Calculated properties

Within PBEsol, rhombohedral Zr₅Al₂C₃ [R3̄m] (+3% axial strain in the [112̄0] direction) is found to have a V/N of 16.5 A^3/atom. tetragonal CdMgSeTe [P4/mmm] was studied in PBE, where its calculated energy gap equals 0.00 eV. Within LDA, tetragonal K₂CdF₂Br₂ [P4/mmm] (in the K₂CdF₂I₂ lattice) is found to have a calculated E_g^dir of 3.640 eV. hexagonal CaPd₅ [P6/mmm] ((0001)-plane biaxial strain: +1.6%, cell clamped out of plane) was studied in PBEsol, where its lowest optical phonon frequency at Γ (imaginary shown as negative) equals 57.61 cm-1.